First-principles data

r²SCAN+rVV10 predicts that a surface Ru atom (bonded to 6 Al and 4 Ru, and to I of the adsorbate; 0.1 Å above the adsorbate-free surface's top heavy atom; one of 2 alike) beside intact adsorbed HI on clean (110) surface of RuAl (adsorbed at a surface density of 1.00 × 10¹⁴ per cm²) (remark: at best metastable, as a reacted form is lower) has a distance from Ru to its nearest bonded Al neighbour of 2.57 Å, a largest bond length d(Ru–Al) of 2.65 Å, a min. Ru-Ru bond distance of 2.91 Å, a d_max(Ru–Ru) of 3.05 Å and a distance from surface Ru to the bonded I atom of the adsorbate of 2.72 Å.